Calculated properties

B₄C₄La in P6̄m2 was studied in optPBE-vdW, where its atomic volume equals 13 Å³ per atom.

Within r2SCAN meta-GGA, MnSe₆Ti₂ in C2/m is found to have a N(E) within ~0.4 eV of EF of 0.294 states/eV per atom, a spin polarisation near the Fermi level of 33.91 % and a maximum atom-resolved spin moment of 3.311 μ_B.

Within HSEsol, the (101̄0) face of V₂W in P3̄m1 (7.3 Å thick film) is found to have a computed band-gap energy of 0.0 eV.

Within MS1, the (100) face of Au₃InSn in Pmmn (3.7 Å thick film) (remark: doubtful) is found to have a N(E) within ~0.2 eV of EF of 0.295 states/eV per atom.

Au substituting for Zn in Ba₃Pd₄Zn₄ in I4̄2m (sublattice concentration 1/12) was studied in AM05, where its N(E) within ~0.4 eV of EF equals 0.540 states/eV per atom.

Within BEEF-vdW, Cu₄NiPd in P4/mmm (remark: doubtful: it includes the strain energy of another functional's geometry) is found to have a ΔHf of 0.0 eV atom⁻¹.

Within HSE06 hybrid DFT, the (112̄0) face of MoO₂Sc in R3̄m (9.1 Å thick film) (remark: doubtful: a missing or small moment may come from starting with too little spin, or none) is found to have a computed band-gap energy of 0.0 eV.

A slab cut parallel to the (010) plane of La₂SeSn (approximately 12 Å thick, indexed in the unit cell of the ordered structure) was studied in DFT (PBEsol), where its N(E) within ~0.2 eV of EF equals 0.522 states/eV per atom.